## SiTeS (P2_1/c, no. 14), at 300 K
r2SCAN+rVV10 results
κ-weighted median phonon group velocity for transport along the least conductive direction: 1.2 km/s
median phonon lifetime (heat-carrying modes, minimum-κ direction): 17 ps

## NiCr3S6 (R-3, no. 148), at 600 K
DFT (r2SCAN) results
v_median of heat carriers along the axis of largest κ: 2.6 km/s
median lifetime of heat-carrying phonons along the direction of highest thermal conductivity: 4.3 ps

## LiBeN (P2_1/c, no. 14), at 300 K
DFT (r2SCAN) results
κ-weighted median phonon group velocity for transport along the least conductive direction: 3.2 km/s
median phonon lifetime (heat-carrying modes, minimum-κ direction): 5.1 ps

## Ni5O8 (R-3m, no. 166), at 600 K
r2SCAN+U results
v_median of heat carriers along the axis of largest κ: 3.4 km/s
median lifetime of heat-carrying phonons along the direction of highest thermal conductivity: 6.1 ps

## AuGeAs (C2, no. 5), at 300 K
DFT (r2SCAN) results
v_median of heat carriers along the axis of largest κ: 1.5 km/s
median lifetime of heat-carrying phonons along the direction of highest thermal conductivity: 69 ps

## BaSc2S4 (Pnma, no. 62), at 600 K
DFT (r2SCAN) results
κ-weighted median phonon group velocity for transport along the least conductive direction: 2.4 km/s
median phonon lifetime (heat-carrying modes, minimum-κ direction): 9.2 ps

## hexaindium heptasulfide (In6S7) (P2_1/m, no. 11), at 300 K
DFT (r2SCAN) results
κ-weighted median phonon group velocity for transport along the least conductive direction: 1.3 km/s
median phonon lifetime (heat-carrying modes, minimum-κ direction): 13 ps

## CrHf3Se8 (R-3m, no. 166), at 600 K
r2SCAN+rVV10 results
κ-weighted median phonon group velocity for transport along the least conductive direction: 1.2 km/s
median phonon lifetime (heat-carrying modes, minimum-κ direction): 19 ps